First-principles data

A (001) film of VMo (about 12 Å thick ({100} on the underlying cubic axes), with Cr for the outermost Mo) was studied in SOGGA (remark: doubtful), where its density of states N(E) averaged over approximately EF ± 0.2 eV equals 0.974 states/eV per atom, its spin polarization near the Fermi level equals 19.98 % and its largest on-site spin moment equals 2.092 μB.

Within r2SCAN, the (100) Bi2CuO4 surface [#139] (slab thickness = 5.9 Å) is found to have a density of states N(E) averaged over approximately EF ± 0.2 eV of 0.238 states/eV per atom.

Within LDA, the (100) surface of AgCuTl2Cl6 [I4/mmm] (13.7 Å film) is found to have a density of states N(E) averaged over approximately EF ± 0.2 eV of 0.219 states/eV per atom.

the (101) RuNi2Al3 surface [#123] (slab thickness = 5.6 Å) was studied in BLYP, where its density of states N(E) averaged over approximately EF ± 0.2 eV equals 0.633 states/eV per atom.

Within rev-vdW-DF2, Pt3Ag2 [#166] is found to have a density of states N(E) averaged over approximately EF ± 0.2 eV of 0.852 states/eV per atom.

A (010) film of Y2Ni2Sn (about 11 Å thick, with Au for the outermost Ni) was studied in rMS-RPBEl, where its density of states N(E) averaged over approximately EF ± 0.2 eV equals 0.757 states/eV per atom.

TiMo2Al2 [#127] was studied in TM, where its density of states N(E) averaged over approximately EF ± 0.2 eV equals 0.359 states/eV per atom.

A (111) thin film of Y2FeGa6 (about 15 Å thick, orientation given in the ordered crystal's axes, with indium in place of the outermost gallium) was studied in LDA, where its density of states N(E) averaged over approximately EF ± 0.2 eV equals 0.516 states/eV per atom, its spin polarization near the Fermi level equals -39.74 % and its largest on-site spin moment equals 2.008 μB.

the (001) ScTiP surface [#129] (slab thickness = 14.1 Å) was studied in PBEsol, where its density of states N(E) averaged over approximately EF ± 0.2 eV equals 0.799 states/eV per atom.

Within r2SCAN+D3(BJ)-ATM, BaPd2Sn2 [#129] is found to have a density of states N(E) averaged over approximately EF ± 0.2 eV of 0.534 states/eV per atom.

Within HSE06, a (0001) thin film of NbCo3 (≈14 Å thick, Co → Rh substitution at the outermost Co sites) is found to have a density of states N(E) averaged over approximately EF ± 0.2 eV of 0.533 states/eV per atom.

Within rev-vdW-DF2, Zr2TaTe6 [#12] is found to have a density of states N(E) averaged over approximately EF ± 0.2 eV of 0.485 states/eV per atom.

Within r2SCAN, the (001) tetragonal YC2 surface [#139] (slab thickness = 12.3 Å) is found to have a density of states N(E) averaged over approximately EF ± 0.2 eV of 0.274 states/eV per atom.

the (110) Nb2W2Mo surface [#42] (slab thickness = 9.1 Å) was studied in HISS, where its density of states N(E) averaged over approximately EF ± 0.2 eV equals 0.584 states/eV per atom.

Within r2SCAN+rVV10, the (110) RuNi4Al5 surface [#123] (slab thickness = 4.1 Å) is found to have a density of states N(E) averaged over approximately EF ± 0.2 eV of 0.589 states/eV per atom.

Within LDA, the (101) Ba5CaMg4 surface [#123] (slab thickness = 4.2 Å) is found to have a density of states N(E) averaged over approximately EF ± 0.2 eV of 1.184 states/eV per atom.